{"compound": "SiO2 on fully strained Si0.75Ge0.25(110) (a_∥ = a_Si)", "system": "Si dangling bond (backed by three Si, a centre of the Pb family) with N in place of the Si near the interface, depth in Si0.75Ge0.25 = 0.8 Å, relative to interface 2", "method": "TASK", "remark": "one site in one model; shallow levels aren't counted", "thermodynamically stable charge state for all Fermi levels in the Si0.75Ge0.25 gap [e]": 0.00}
{"compound": "threefold-coordinated Si atom (neighbors Ge, O and Si) with F added near the interface of HfO2/SiO2 on Si0.75Ge0.25(001) biaxially strained to match Si", "system": "0.6 Å from interface 1 into the Si0.75Ge0.25, whose upper (001) face abuts SiO2", "method": "HISS", "remark": "one site in one model; shallow levels aren't counted; a lower structure may be missing", "thermodynamically stable charge state for all Fermi levels in the Si0.75Ge0.25 gap [e]": 0.00}
{"compound": "N on Si's site with added H near the interface of pseudomorphic Si0.75Ge0.25 on Si(001)", "system": "3.7 Å into the Si from interface 1", "method": "r²SCAN", "remark": "one site in one model; shallow levels aren't counted", "thermodynamically stable charge state for all Fermi levels in the Si0.75Ge0.25 gap [e]": 0.00}